r2SCAN+rVV10 predicts that (NH4)2Pd(C2O4)2·2H2O (space group P21/c) has a 2p-projected electron count per N site in the occupied bands of 4.2, a nitrogen 2p band centre (filled states only, valence band top at zero) of -7.18 eV, a 1s-projected electron count per H site in the occupied bands of 0.4, a hydrogen 1s band centre (filled states only, valence band top at zero) of -7.40 eV, a 4d-projected electron count per Pd site in the occupied bands of 8.6 and a palladium 4d band centre (filled states only, valence band top at zero) of -1.24 eV.